## Ge3Te2Se in P-3m1
r2SCAN+rVV10 results
incompressibility: 59 GPa

## La4IrGe2 in C2/m
DFT (r2SCAN) results
incompressibility: 60 GPa

## strontium indium nitride (Sr₂InN) in Cmcm, #63
r2SCAN+rVV10 results
incompressibility: 41 GPa

## Ba4Lu6O13 in Iba2
DFT (r2SCAN) results
incompressibility: 107 GPa

## MgPt2In4 in R-3m
DFT (r2SCAN) results
incompressibility: 71 GPa

## Hf3ZrNi2 in Fmm2
DFT (r2SCAN) results
incompressibility: 136 GPa

## AgSnTeO₆ in C2/c, #15
DFT (r2SCAN) results
incompressibility: 97 GPa

## Ba-Zn-In-Sn compound Ba₂ZnIn₃Sn₄ in P4̄m2, #115
DFT (r2SCAN) results
incompressibility: 43 GPa

## Ca3Al2Si3O12 in Ia-3d
DFT (r2SCAN) results
incompressibility: 171 GPa
measured: bulk modulus = 167 GPa (grossular, 300 K)

## ZrGeTe in P4/nmm
DFT (r2SCAN) results
incompressibility: 39 GPa

## copper cobalt fluoride (Cu₂CoF₈) in P1̄, #2
r2SCAN+U+rVV10 results
incompressibility: 58 GPa

## Mg6In2Ga in P-62m
DFT (r2SCAN) results
incompressibility: 48 GPa